1. C<sub>2</sub>Hf<sub>2</sub>NZr [P3m1, trigonal], cell parameters taken from TiHf<sub>2</sub>C<sub>2</sub>N: DFT-PBEsol resistivity times mean free path, ρλ (along c) 19.67 10⁻¹⁶ Ω m²
2. NaBiS2 [R-3m]: vdW-DF-cx volume 24.0 Å³/atom
3. Pt3Cd3Sn2 [Pm]: MACE-MPA-0 (machine-learned potential) (remark: doubtful: it relaxed to a cell whose proportions differ from the given one's by over 8%) bulk modulus 73 GPa
4. Mn6PbGe [P4/mmm]: PET-OMat-S (machine-learned potential) (remark: not the ground state) lowest optical phonon at the zone centre (negative if imaginary) 113.0 cm⁻¹